Computed values

We ran PBE on a neutral Si vacancy (4-fold site) in Ge2SiN4 (space group R3m) (28-atom cell) and found that its mean outward shift of the defect site's first shell of neighbours is 0.206 Å and its largest shift of a host atom is 0.210 Å. When a neutral Si vacancy (site 3 of 5) in GeSi7 (space group Amm2) (32-atom cell) is calculated with PBE, the mean outward shift of the defect site's first shell of neighbours is -0.583 Å and the largest shift of a host atom is 2.136 Å. We ran PBEsol on neutral V(As) (site 5 of 6) in YSc₃AlInAs₆ (space group Pmm2) (simulation box of 24 atoms) and found that its mean outward shift of the defect site's first shell of neighbours is 0.052 Å and its largest shift of a host atom is 0.323 Å. When neutral V(Pb) in SnPb₃Te₄ (space group Pm3̄m) (simulation box of 32 atoms) is calculated with PBEsol, the mean outward shift of the defect site's first shell of neighbours is -0.023 Å and the largest shift of a host atom is 0.051 Å. When neutral V(Se) in ordered Cd₀.₅Hg₀.₅S₀.₇₅Se₀.₂₅ (space group R3m) (simulation box of 32 atoms) is calculated with PBE, the mean outward shift of the defect site's first shell of neighbours is -0.253 Å and the largest shift of a host atom is 1.797 Å. When neutral V(O) in tungstia (WO₃) (space group Pm3̄m) (simulation box of 32 atoms) is calculated with PBE, the mean outward shift of the defect site's first shell of neighbours is 0.105 Å and the largest shift of a host atom is 0.105 Å. When neutral Sn(Ca) in CaLaSn (space group P6₃/mmc) (simulation box of 36 atoms) is calculated with PBE, the mean outward shift of the defect site's first shell of neighbours is -0.125 Å and the largest shift of a host atom is 0.332 Å. When neutral V(Na) (site 2 of 2) in Na₃ZrF₈ (space group Cmcm) (simulation box of 24 atoms) is calculated with PBE, the mean outward shift of the defect site's first shell of neighbours is 0.494 Å and the largest shift of a host atom is 1.893 Å. We ran PBE on a neutral Sn-on-Pt antisite in fluorite-type PtSn2 (space group Fm-3m) (24-atom cell) and found that its mean outward shift of the defect site's first shell of neighbours is 0.154 Å and its largest shift of a host atom is 0.154 Å. When neutral C(Si) (3-fold site) in Si₂CGe (space group P3m1) (simulation box of 36 atoms) is calculated with PBEsol, the mean outward shift of the defect site's first shell of neighbours is -0.279 Å and the largest shift of a host atom is 0.686 Å. When neutral Pt(Co) (next to 8 Al, 1 Co and 1 Rh) in RhPtCo₃Al₁₀ (space group Pm) (simulation box of 30 atoms) is calculated with PBEsol, the mean outward shift of the defect site's first shell of neighbours is 0.067 Å and the largest shift of a host atom is 0.111 Å. We ran PBE on neutral V(Al) in GaAlNAs (space group P3m1) (simulation box of 36 atoms) (remark: doubtful: the result may have an error that comes from the set-up or the analysis) and found that its mean outward shift of the defect site's first shell of neighbours is 0.533 Å. When a neutral Si vacancy (site 2 of 4) in ZrTiSi4 (space group Amm2) (30-atom cell) is calculated with PBEsol, the mean outward shift of the defect site's first shell of neighbours is -0.038 Å and the largest shift of a host atom is 0.246 Å. We ran PBE on a neutral Sn-on-Ge antisite (site 2 of 4) in SnSiGe2 (space group P1) (32-atom cell) and found that its mean outward shift of the defect site's first shell of neighbours is 0.130 Å and its largest shift of a host atom is 0.135 Å. We ran PBEsol on a neutral Zr vacancy in ZrP2 (space group Pnma) (24-atom cell) and found that its mean outward shift of the defect site's first shell of neighbours is -0.047 Å and its largest shift of a host atom is 0.243 Å. When a neutral N vacancy (next to 1 In and 3 Sc) in ScIn3Al2N6 (space group P3m1) (36-atom cell) is calculated with PBE, the mean outward shift of the defect site's first shell of neighbours is -0.064 Å and the largest shift of a host atom is 0.206 Å. We ran PBE on a neutral Zn-on-Mg antisite (site 1 of 2) in Mg2Zn3S5 (space group Cm) (30-atom cell) and found that its mean outward shift of the defect site's first shell of neighbours is -0.070 Å and its largest shift of a host atom is 0.080 Å. We ran PBEsol on neutral In(Ga) in ordered InGa₀.₅Al₀.₅O₃ (space group P6̄m2) (simulation box of 40 atoms) and found that its mean outward shift of the defect site's first shell of neighbours is 0.122 Å and its largest shift of a host atom is 0.126 Å. We ran PBE on a neutral N vacancy (site 2 of 2) in Hf2ZrCN2 (space group Imm2) (30-atom cell) and found that its mean outward shift of the defect site's first shell of neighbours is 0.061 Å and its largest shift of a host atom is 0.072 Å. We ran PBEsol on neutral V(Zr) in Zr₂CuSe₄ (space group I4₁/amd) (simulation box of 28 atoms) and found that its mean outward shift of the defect site's first shell of neighbours is -0.029 Å and its largest shift of a host atom is 0.149 Å. We ran PBEsol on neutral V(Ge) (site 6 of 6) in Ge₃C (space group P3m1) (simulation box of 32 atoms) (remark: doubtful: a label or description may not fit the structure that was computed) and found that its mean outward shift of the defect site's first shell of neighbours is -0.016 Å and its largest shift of a host atom is 2.069 Å. We ran r²SCAN on neutral V(Tl) in Ni₂TlS₂ (space group I4/mmm) (simulation box of 25 atoms) (remark: doubtful: the result may have an error that comes from the set-up or the analysis) and found that its mean outward shift of the defect site's first shell of neighbours is -0.034 Å. When neutral Sb(Ga) in ordered Ga₀.₅Al₀.₅P₀.₅Sb₀.₅ (space group Pmm2) (simulation box of 32 atoms) is calculated with PBEsol, the mean outward shift of the defect site's first shell of neighbours is 0.235 Å and the largest shift of a host atom is 0.444 Å. When neutral V(Si) (site 3 of 3) in ordered Ge₀.₇Si₀.₃ (space group R3m) (simulation box of 30 atoms) is calculated with PBEsol, the mean outward shift of the defect site's first shell of neighbours is -0.302 Å and the largest shift of a host atom is 0.342 Å. We ran r²SCAN on neutral V(Y) in hcp yttrium (space group P6₃/mmc) (simulation box of 36 atoms) and found that its mean outward shift of the defect site's first shell of neighbours is 0.018 Å and its largest shift of a host atom is 0.041 Å. When neutral V(Al) in Ga₂AlP₂As (space group P3m1) (simulation box of 24 atoms) is calculated with LDA, the mean outward shift of the defect site's first shell of neighbours is -0.252 Å and the largest shift of a host atom is 0.276 Å. We ran PBE+D3(BJ) on neutral V(Bi) in SnBi₂Sb₂Te₇ (space group P3̄m1) (simulation box of 36 atoms) and found that its mean outward shift of the defect site's first shell of neighbours is -0.076 Å and its largest shift of a host atom is 0.182 Å. When neutral V(Ru) in B20 ruthenium monosilicide (simulation box of 32 atoms) is calculated with PBE, the mean outward shift of the defect site's first shell of neighbours is -0.069 Å and the largest shift of a host atom is 0.174 Å. When a neutral C vacancy in TiHfCN (space group R3m) (28-atom cell) is calculated with r²SCAN, the mean outward shift of the defect site's first shell of neighbours is 0.103 Å and the largest shift of a host atom is 0.138 Å. When neutral V(Se) in TaWS₃Se (space group P3m1) (simulation box of 24 atoms) is calculated with PBE+D3(BJ), the mean outward shift of the defect site's first shell of neighbours is -0.059 Å and the largest shift of a host atom is 0.072 Å. When neutral V(Rb) in RbAuSe (space group Cmcm) (24-atom simulation cell, +1.6% equibiaxial strain parallel to (100)) is calculated with PBEsol, the mean outward shift of the defect site's first shell of neighbours is -0.052 Å and the largest shift of a host atom is 0.462 Å. When a neutral W-on-Mo antisite in WMoSe2Te2 (space group P-6m2) (24-atom cell) is calculated with rev-vdW-DF2, the mean outward shift of the defect site's first shell of neighbours is 0.005 Å and the largest shift of a host atom is 0.005 Å.